Calculated properties

PET-OMAD-S (machine-learned potential) run on LiAl2 in Fm-3m finished: E_form = 0.22 eV/atom
HSEsol run on Na2Br3 in R-3c finished: calculated electronic band gap = 0.00 eV
r²SCAN run on B11 TiAg in P4/nmm, (110) in-plane biaxial strain of +1.6%, no out-of-plane cell relaxation finished: DOS within ~0.2 eV of E_F = 0.420 states/eV per atom, avg. Fermi velocity v_F = 4.242 10⁵ m/s, strain energy = 5.666 meV/atom, mean biaxial stress (tension positive) = 3.567 GPa
PET-OMat-S (machine-learned potential) run on RuCuAg in I4mm finished: average volume per atom = 14.5 Å³/atom
PBE run on Hf2Ti3N5 in R-3m, -1% biaxial strain in the (0001) plane finished: relative change in the (0001) interplanar spacing = 0.769 %
PBE run on MoRuN2 in P-3m1 (remark: doubtful: the cells may differ in a second way, such as a distortion that only some of them made, so their differences needn't come from the stated change) finished: DOS within ~0.4 eV of E_F = 0.753 states/eV per atom, energy relative to the Cmc21 ordering = 32.71 meV/atom
MACE-MPA-0 (machine-learned potential) run on Nb3HfO8 in Imm2 finished: E_form = -2.85 eV/atom
PBE run on ordered GeS0.5Se1.5 in C2 finished: CBM effective mass = 1.00 m0
PBE run on 21R-SiC in R3m finished: lattice parameter along the a axis = 3.095 Å, unit-cell parameter c = 53.15 Å, ρ_calc = 3.171 g cm⁻³, avg. NN distance r_NN = 1.895 Å, minimum Si–neighbor distance d_min = 1.894 Å; vs experiment: a = 3.08, c = 52.89 Å (21R); SiC (α (mainly 6H), P63mc): density = 3216 kg/m³, or 3.216 g/cm³ (ceramic, hot-pressed, Al-based sintering aid)
GFN1-xTB (tight binding) run on ZrS2, sheet, -1.5% uniaxial strain along a shortest lattice vector finished: strain energy = 1.372 meV/atom, in-plane uniaxial stress (+ tensile, − compressive) = -0.715 N/m
PBEsol run on Pb3S2Se in P-3m1, (0001) biaxial strain, ε = -2% finished: relative change in the (0001) interplanar spacing = 2.184 %
LDA run on BaTl2 in P6_3/mmc, (0001) biaxial strain, ε = +0.5% (remark: doubtful) finished: DOS within ~0.2 eV of E_F = 0.160 states/eV per atom
rev-vdW-DF2 run on MgPbO2 in P4/nmm finished: frequency of the lowest Γ-point optical mode (negative values denote imaginary frequencies) = -92.76 1/cm
LDA run on ZrZn3 in I4/mmm finished: DOS within ~0.2 eV of E_F = 0.350 states/eV per atom
WC run on Hg2SnS3 in P-3m1 finished: average volume per atom = 21.3 Å³/atom
PBE run on TaMnB4 in R3m, (0001) in-plane biaxial strain of +2%, no out-of-plane cell relaxation finished: magnetic moment per atom = 0.26 μB/atom
PBE run on Sn2SbNbO6 in Pmm2 (remark: doubtful: it includes the strain energy of another functional's geometry) finished: E_form = -1.52 eV/atom
r²SCAN run on NbTiN2 in P4/mmm finished: elastic Debye temperature θ_D = 747.5 K
PBEsol run on ThRh2 in P6_3/mmc, at a pressure of 6 GPa finished: frequency of the lowest Γ-point optical mode (negative values denote imaginary frequencies) = 68.06 1/cm
PBE+D3(BJ) run on 2H-PbI2, (0001) biaxial strain, ε = -3.6% finished: hole effective mass m_h* harmonically averaged over directions = 0.615 m0, strain energy = 9.663 meV/atom, mean biaxial stress (tension positive) = -1.072 GPa
PBE run on GeBiInTe4, sheet, +1.2% uniaxial strain along a shortest lattice vector (remark: doubtful) finished: WF = 5.18 eV
GFN1-xTB (tight binding) run on Bi2Te3 in R-3m, (0001) in-plane biaxial strain of +2.4%, no out-of-plane cell relaxation finished: frequency of the lowest Γ-point optical mode (negative values denote imaginary frequencies) = 42.55 1/cm
PET-OMAD-S (machine-learned potential) run on Ti3WSi8 in Amm2 finished: average volume per atom = 13.8 Å³/atom
MACE-MPA-0 (machine-learned potential) run on ordered Zr0.75Hf0.25O2 in P-4m2, (001) biaxial strain, ε = +0.75% finished: strain energy = 2.089 meV/atom, mean biaxial stress (tension positive) = 3.803 GPa